DFT results

BiSbOS2 (Cmc21, no. 36)
functional: AM05
remark: doubtful: it includes the strain energy of another functional's geometry
formation energy referenced to the Cmc21 phases of Bi2OS2 and Sb2OS2: 9.053 meV per atom